{"formula": "SrAu₂Sn₂", "sg": "P4/nmm", "case": "cell and coordinates from the r²SCAN meta-GGA", "xc": "HSE06 + Boltzmann transport with a constant mean free path", "remark": "the same calculation in r2SCAN missed its lab check", "Hall carrier concentration nH at 295 K (from the magnitude of the mean RH) [×10²² cm⁻³]": 2.12, "μH/λ at 295 K (mean free path λ in nm) [cm² V⁻¹ s⁻¹]": 1.85}
{"formula": "amorphous InGaZnO4 of low density (5.53 g/cm³)", "case": "O atom (neighbours Ga at 2.12 Å (which has 5 O), In at 2.12 Å (6 O), In at 2.17 Å (5 O), In at 2.18 Å (4 O); 3.75 Å from the defect) at an O vacancy holding one H (charge 0; as H on metal; the missing O was bonded to 4 In; nearest metals In at 2.1 Å, In at 2.2 Å, In at 2.6 Å, In at 2.7 Å and Ga at 3.6 Å)", "xc": "LAK on r²SCAN geometries", "remark": "not checked against measurements; a learned potential made the glass; this form is never the stable one in HSE06", "¹⁷O isotropic hfcc [MHz]": -37.7, "¹⁷O hyperfine principal value (smallest in magnitude) [MHz]": -27.4, "intermediate-magnitude principal value of the ¹⁷O hyperfine tensor [MHz]": -27.6, "largest-magnitude principal value of the ¹⁷O hyperfine tensor [MHz]": -58.1}